{"formula": "cubic TiN", "sg": "Fm-3m, cubic", "case": "vacancy-mediated Bi diffusion, substitutional on the Ti site, paired with V_Ti", "xc": "DFT-r2SCAN", "remark": "this method missed its lab check", "activation energy of diffusion at a fixed vacancy concentration [eV]": 3.11}
{"formula": "tetragonal SrTiO3", "case": "Tc-on-Ti substitution, charge -1, spin 1, about C2h symmetry, nucleus: O with 2 Ti at 1.91 to 2.00 Å and 2 Sr at 2.65 to 2.71 Å, 4.42 Å from the atom with the most spin, mean of 4 alike", "xc": "r2SCAN on HSE06 geometries", "remark": "some of the distortion may be the host's own", "quadrupole coupling eQVzz/h of ¹⁷O [MHz]": -0.85, "net spin on the atom (in its Voronoi cell) [electrons]": 0.001}
{"formula": "decomposition of surface-bound SiH4 to surface-bound SiH3 and H on Ir(211) with 14.6 coadsorbed F atoms per nm²", "case": "supercell area of 1.09 nm²", "xc": "harmonic transition-state theory on RPBE//rev-vdW-DF2", "remark": "the layer has a lower arrangement that the search missed; counts from the reactant's rearranged layer; the top may be too high, as its layer is in a higher form than the reactant's; the barrier may be too low, as DFT didn't follow the whole path; any barrier to entering the layer is left out", "log10 of the reaction probability per collision from the gas (300 °C, if the layer doesn't block it)": -18.8}
{"formula": "clean distorted cubic TaN(100) surface with an adsorbed Pd_5 cluster", "case": "not reacted with the substrate", "xc": "DFT-PBEsol", "remark": "the same calculation in r2SCAN+rVV10 missed its lab check; rests on an intact structure that is metastable against reacting with the surface; a soft, vacancy-free slab, unlike the real crystal", "energy of the heaped or upright form less the flat-lying form [eV]": 0.15}
{"formula": "alpha-Al2O3", "sg": "R-3c", "case": "N on O's site next to interstitial Cu, charge -1, spin 1/2, about C1 symmetry, nucleus: Cu with 1 N at 1.93 Å, 3 O at 2.01 to 2.29 Å and 2 Al at 2.12 to 2.25 Å, part of the defect, 2.12 Å from the atom with the most spin", "xc": "DFT-HSE06", "remark": "transition-metal guests' couplings missed their lab check; this charge is never the stable one", "principal ⁶³Cu hyperfine value (smallest in size) [MHz]": 2488, "principal ⁶³Cu hyperfine value (middle in size) [MHz]": 2506, "principal ⁶³Cu hyperfine value (largest in size) [MHz]": 2714, "core-polarization part of the isotropic ⁶³Cu hyperfine coupling [MHz]": 14.9}
{"formula": "α-quartz SiO2", "sg": "P3221", "case": "Hf on Si's site next to interstitial O, in its lowest form at each charge", "xc": "DFT-r2SCAN", "remark": "depends on the cell's size; not checked against measurements", "relaxation volume (charge -2, Fermi level at the valence band top) [Å³]": 45.3, "relaxation volume (charge -2, Fermi level at the conduction band bottom) [Å³]": 15.4, "slope of the formation energy with tensile biaxial strain in the (001) plane (charge -2, Fermi level at the valence band top) [meV/%]": -264, "slope of the formation energy with tensile strain under uniaxial stress along [100] (charge -2, Fermi level at the valence band top, minimum over orientations) [meV/%]": -119, "slope of the formation energy with tensile strain under uniaxial stress along [100] (charge -2, Fermi level at the valence band top, maximum over orientations) [meV/%]": -92}
{"formula": "reaction Ni(dmap)2* + H* → Ni(dmap)* + Hdmap* on Al-terminated NiAl(100)", "case": "Hdmap: 1-dimethylamino-2-propanol, dmap: 1-dimethylamino-2-propoxide", "xc": "RPBE//rev-vdW-DF2", "remark": "this method puts whole depositions too far uphill; a bond is so stretched that an adsorbate may be little more than its pieces", "reaction energy (each species adsorbed separately) [eV]": 0.45}
{"formula": "added Y atom in a-Hf41Si11N48", "case": "initially placed in the largest voids and relaxed, averaged over sites", "xc": "RPBE on r2SCAN geometries", "remark": "the same calculation in r2SCAN missed its lab check; a learned potential made the glass; some hops end in hardly any well; single hops understate the barrier to diffusion", "barrier of the easiest single hop [eV]": 1.30, "solution energy at the easiest hop's saddle (against bulk Y) [eV]": 1.35}
{"formula": "cubic TiC", "sg": "Fm-3m, cubic", "case": "vacancy-mediated Rh diffusion, at a Ti lattice site with a paired Ti vacancy, rich limits bounded by the pure elements or by spontaneously forming vacancies, no competing compounds included", "xc": "PBEsol on r2SCAN geometries", "remark": "the same calculation in r2SCAN missed its lab check; an upper bound; a lower path may be missing; diffusion in real samples may be far faster", "activation energy of diffusion with equilibrium vacancies (Ti-rich) [eV]": 9.24, "activation energy of diffusion with equilibrium vacancies (C-rich) [eV]": 8.57}
{"formula": "GeSe glass", "case": "one He atom, at the transition state in the bottleneck of one simulation cell, centered 2.15 Å from the nearest atom of the unperturbed glass, shortest contact He···Se 2.60 Å", "xc": "r2SCAN+rVV10", "remark": "a learned potential made the glass", "Bader charge of He [e]": -0.04, "largest displacement of an atom of the glass [Å]": 0.48, "strain energy of the glass [eV]": 0.20}
{"formula": "HfO2(-111) (monoclinic, hydroxylated, 2.3 terminal OH nm⁻² + 2.3 bridging OH nm⁻²)", "case": "Hf atom (in C16H41HfN4; bonded to 4 N, and to O of the surface) of reacted Hf(NEt2)4 (turned into C16H41HfN4 (with H from the slab, on O)), at a coverage of 0.57/nm²", "xc": "HSE06 ΔSCF on r2SCAN+rVV10 geometries", "remark": "not checked against measurements; other products may be lower; less sure for a transition metal in a compound", "core-level Hf 4f7/2 binding-energy shift (relative to Hf bonded to 4 N in gaseous Hf(NEt2)4) [eV]": 0.03}
{"formula": "wurtzite AlN", "sg": "P63mc", "case": "Si on Al's site next to Ti on Al's site, in its lowest form at each charge", "xc": "DFT-HSE06", "remark": "not checked against measurements", "relaxation volume (charge -1, Fermi level at the valence band top) [Å³]": 5.4, "relaxation volume (charge -1, Fermi level at the conduction band bottom) [Å³]": -1.6, "slope of the formation energy with tensile biaxial strain in the (001) plane (charge -1, Fermi level at the valence band top) [meV/%]": -274, "slope of the formation energy with tensile strain under uniaxial stress along [100] (charge -1, Fermi level at the valence band top, minimum over orientations) [meV/%]": -111, "slope of the formation energy with tensile strain under uniaxial stress along [100] (charge -1, Fermi level at the valence band top, maximum over orientations) [meV/%]": -80}
{"formula": "single Ta adatom at a square-microfacet (A-type) step on the Pt(111) surface", "xc": "r2SCAN+rVV10", "remark": "the adatom is metastable, as it's lower once it enters or rearranges the surface; the slab's magnetism may be an artefact", "energy at the step's foot relative to the terrace [eV]": -1.757}
{"formula": "beta-Ga2O3", "sg": "C2/m, monoclinic", "case": "complex of an In-on-Ga substitution and the Ga vacancy, charge -2, spin 1/2, on the Ga site with 4 O at a mean 1.84 Å and the Ga site with 6 O at a mean 2.00 Å, about Cs symmetry, nucleus: In with 6 O at 2.08 to 2.23 Å, part of the defect, 6.8 Å from the atom with the most spin", "xc": "r2SCAN on HSE06 geometries", "remark": "the isotropic part lacks core polarization", "isotropic ¹¹⁵In hyperfine coupling a [MHz]": -0.70, "axial ¹¹⁵In hyperfine coupling b (A∥ = a + 2b) [MHz]": 0.05}
{"formula": "TiN/o-Hf0.5Zr0.5O2/TiN stack in short circuit ((001)-oriented Pca2_1 film, Ti-terminated (111) electrodes)", "case": "8 cation planes thick, ordered alloy, rock-salt TiN strained to fit the film, abrupt single-domain model, polarization counted from cubic fluorite, with Al in place of the metal of the electrode's first plane at its top interface", "xc": "r2SCAN+rVV10", "remark": "not checked against measurements", "energy difference between the polarities (polarized up minus down) [J/m²]": 0.16, "voltage on the top electrode that makes both polarities equally stable (to first order) [V]": -0.16}
{"formula": "amorphous In-Zn mixed oxide with a molar In-to-Zn ratio of 5:1", "case": "O atom (bonded to 4 In; to 3 In without the defect; 2.90 Å from the defect) at an O vacancy holding one H (charge -1; as H on metal; the missing O was bonded to 4 In; nearest metals In at 1.9 Å, In at 2.0 Å, In at 2.3 Å, In at 2.9 Å and Zn at 3.7 Å)", "xc": "DFT-r2SCAN", "remark": "such values missed their lab check; a learned potential made the glass; it may ionize in a larger cell; metals trap two of the electrons, and in HSE06 such forms are almost never as stable as charge +1", "quadrupole coupling C_Q of ¹⁷O [MHz]": 3.61, "field-gradient asymmetry η": 0.30}